{"formula": "baddeleyite-type HfO₂", "case": "palladium at the hafnium position (PdHf), net spin 0 μB at charge -2 and 1 μB at charge -3", "xc": "HISS + one-dimensional multiphonon theory with HSE06 coupling", "remark": "other routes probably dominate; such values missed their lab check badly, and real capture can be far faster", "direct NMP electron capture cross section, 300 K, charge state -2 [cm²]": 1.3e-21}